With HSEsol, we obtain for a (100) film of CaZn2GaAl (about 10 Å thick ({100} on the underlying tetragonal axes)) an electronic density of states near the Fermi level (within about 0.2 eV) of 0.330 states/eV per atom.